First-principles data

Task: estimate the HSE06-D3(BJ)//r2SCAN+rVV10 result for the etch step CH3F(g) → CH3 (on 1 O) + F (on 3 La), with the surface's La-O formed (CH3F breaking its C-F bond) on hexagonal La₂O₃(0001) with no adsorbates (1.20 nm² surface cell).
Answer: theoretical electronic gap of the starting thin slab model, counting surface states 5.38 eV, E_HOMO (slab, before reaction, vs. vacuum) -6.45 eV, slab LUMO energy vs. vacuum before the reaction step -1.07 eV, theoretical band gap of the thin slab at the transition state, including surface states 3.26 eV and theoretical electronic gap of the thin slab model with surface-bound products, counting surface states 5.08 eV

Q: What does G0W0@ωB97X-D3(BJ)//ωB97X-D3(BJ) give for gaseous CFClBr2 (name: dibromochlorofluoromethane) (remark: not checked against measurements)?
A: The vertical ionization energy from occupied level 11 (counted from the HOMO, degenerate levels as one) is 21.6 eV, the vertical ionization energy from occupied level 12 (counted from the HOMO, degenerate levels as one) is 25.6 eV, the vertical ionization energy from occupied level 13 (counted from the HOMO, degenerate levels as one) is 28.1 eV and the vertical ionization energy from occupied level 14 (counted from the HOMO, degenerate levels as one) is 39.4 eV.

Task: estimate the r2SCAN on HSE06 geometries result for Ca on Al's site next to Si on Al's site in alpha-Al2O3 (R-3c) (charge +1, spin 1/2, about C1 symmetry, nucleus: Al with 6 O at 1.80 to 2.01 Å, 2.0 Å from the atom with the most spin).
Answer: ²⁷Al nuclear quadrupole coupling constant (NQCC) -4.27 MHz and integrated spin magnetization in the atom's Voronoi volume -0.006 electrons

Q: What does HISS give for the complex formed by a Ta-for-Hf substitution and interstitial H in ordered Hf₀.₅Zr₀.₅O₂ (Pc, No. 7) (total magnetic moment 0 μB for q = +2 and 1 μB for q = +1) (remark: one charge is never the lowest (negative U); the pair isn't bound at some charges)?
A: The ΔQ (+2/+1) is 1.63 amu^½ Å and the maximum atomic displacement between charge states +2 and +1 is 0.12 Å.

Q: What does PBEsol + Landauer transport give for Ti at the Σ5(001) twist GB in fcc Cu (occupying Cu lattice sites, 3.13 solutes per nm²) (remark: the same calculation in r2SCAN missed its lab check on pure metals' clean boundaries; what a magnetic solute adds depends strongly on the functional; the functionals differ on the solute's moment; may not be converged; its magnetic state is unsure)?
A: The spin-up RA product is 1.42 fΩ m² and the RA_↓ is 1.42 fΩ m².

Q: What does PBE0-D3(BJ)//ωB97X-D3(BJ) give for the reactant complex of the gas-phase insertion SiH(N(CH3)2)3 + SiCl2 → CH3N(CH3)Si(N(CH3)2)(SiHCl2)N(CH3)CH3 (singlet) (remark: not checked against measurements)?
A: The enthalpy at 298 K with respect to the infinitely separated reactants is -89.9 kJ mol⁻¹.

Task: estimate the PBEsol on HSE06 geometries result for Hf on In's site with added H (charge +2; 3.6 Å into the bixbyite In2O3 from the interface; nearest its centre are H at 1.5 Å, Hf at 1.5 Å and O at 1.8 Å) in a stack of amorphous Al₂O₃ layer on a bixbyite-structured In₂O₃(001) substrate (remark: atoms' shifts narrowly missed their lab check; one small model of the interface).
Answer: defect-induced In 3d BE shift in the initial-state approximation (one atom, 2.6 Å from the defect center) 0.82 eV, defect-induced In 3d BE shift in the initial-state approximation (one atom, 2.7 Å from the defect center) 0.86 eV, defect-induced In 3d BE shift in the initial-state approximation (one atom, 2.8 Å from the defect center) 0.72 eV, defect-induced In 3d BE shift in the initial-state approximation (one atom, 2.9 Å from the defect center) 0.65 eV, initial-state ΔBE(O 1s) due to the defect (avg. of 2 atoms, 3.3 Å from defect center) 0.60 eV and defect-induced In 3d BE shift in the initial-state approximation (one atom, 3.7 Å from the defect center) 0.72 eV

Q: What does r2SCAN+rVV10 give for RuCp2 adsorbed on AlN(10-10), with one NH2 on each top Al and one H on each top N (not dissociated, surface concentration 1.08E14 cm-2)?
A: The adsorption-induced deformation energy of the surface is 0.01 eV, the adsorbate deformation energy is 0.00 eV, the adsorbate-surface interaction energy relative to the deformed fragments is -0.61 eV and the dispersion component of the adsorption energy from the nonlocal correlation functional is -0.44 eV.

Task: estimate the DFT (PBEsol) result for O-deficient monoclinic HfO₂ (P21/c) with 1.56% of O sites vacant and uncompensated (in-plane lattice fixed to that of the (001)-oriented polar phase under 0% biaxial strain, own lowest-energy orientation, Hf₃₂O₆₃ supercell) (remark: not checked against measurements).
Answer: energy difference from the polar Pca2_1 film, E − E_film(Pca2_1) -49.4 meV per formula unit

Task: estimate the RPBE//rev-vdW-DF2 result for the reaction MoCp(CO)2(NO)* → MoCp(CO)(NO)* + CO* on Mo(321) precovered with 10.8 H per nm² (surface cell area 1.67 nm²) (remark: an adsorbed state may be short-lived).
Answer: activation barrier relative to the adsorbed reactant 0.42 eV

Task: estimate the HSE06 on r2SCAN geometries result for interstitial Mg at the perfect 60° dislocation in Si (Fd-3m) (Burgers vector 1/2⟨110⟩, line along ⟨110⟩, glide plane (111), core structure: glide set, with a 5/7 ring and its core atoms paired along the line, one defect per 15.4 Å of line) (remark: not checked against measurements).
Answer: lowest-formation-energy charge state in the dislocation core, EF at midgap 0.00 e, stable q (bulk site, EF − EV = Eg/2) 2 e, charge transition level ε(+2/+1) at the dislocation core, relative to the bulk VBM 0.38 eV, charge transition level ε(+1/0) at the dislocation core, relative to the bulk VBM 0.46 eV and (+2/+1) transition level above the bulk valence band maximum for the defect in bulk material 0.92 eV

Q: What does RPBE on r2SCAN geometries give for an Au-for-Ti substitution in TiTaN₂ (I4₁/amd, No. 141) (ordered phase of the alloy) (remark: not checked against measurements)?
A: The Au impurity formation energy, referenced to bulk Au and bulk Ti is 6.94 eV.